According to DFT (PBEsol), Cu₄Ge₂Te₅Se (space group P1) has a volume of 25.3 A^3/atom.
According to PET-OMAD-S (machine-learned potential), Ag₅Se₂S (space group Imm2) has a softest optical mode frequency at q = 0 (negative if unstable) of 26.15 cm^-1.
According to DFT-LDA, W at the Ta position in double perovskite barium lutetium tantalate (1 out of 4) (remark: doubtful: it includes the strain energy of another functional's geometry) has a substitution energy of 3.31 eV.
According to HSE06 hybrid DFT, the (110) surface plane of Ti₂Ga₃ (space group P4/m) (8.8 Å thick film) has an E_vac − E_F of 3.72 eV.